clean RuAl(110) slab, surface Ru atom (bonded to 6 Al and 4 Ru, and to Cl and Mo of the adsorbate; 0.3 Å above the adsorbate-free surface's top heavy atom) beside reacted MoO2Cl2 (split into Cl2MoO (on Al and Ru) and O (on Al and Ru)), adsorbate coverage of 1.00 per nm² by RPBE ΔSCF on r2SCAN+rVV10 geometries (remark: its lab check passed, but had no case like this; its calibration, in a metal, may not carry over; other products may be lower) => core-level Ru 3d5/2 binding energy (from the Fermi level, calibrated to one measured line) 279.17 eV
ion-pair production in the gas phase (e + AlHF2 → AlHF⁺ + F⁻ + e) by r2SCAN-D4//ωB97X-D3(BJ) (remark: not checked against measurements) => thermochemical threshold energy at 0 K 11.24 eV
amorphous InGaZnO4 (a-InGaZnO4), Ga atom (bonded to 4 O; 3.43 Å from the defect) at interstitial H (charge -1; as a hydroxyl; nearest metals Zn at 2.2 Å, Zn at 2.4 Å, In at 2.8 Å, Ga at 2.9 Å and Zn at 3.1 Å) by r²SCAN (remark: not checked against measurements; a learned potential made the glass; metals trap two of the electrons, and in HSE06 such forms are almost never as stable as charge +1; includes a lasting rearrangement of the glass; without the cell's charged background, about 0.2 eV higher per unit of positive charge; with the core hole its sign may differ) => initial-state Ga 1s binding-energy shift (relative to its element's mean in the defect-free film) 0.34 eV, initial-state Ga 1s binding-energy shift (relative to the same atom without the defect) 0.26 eV
a single Ir adatom on TiN(111), with a full layer of O in the places of the next N, unreacted with the surface by PBEsol (remark: the same calculation in r2SCAN+rVV10 missed its lab check; rests on an intact structure that is metastable against reacting with the surface; an idealized termination) => binding energy against the free atom (positive if bound) 2.25 eV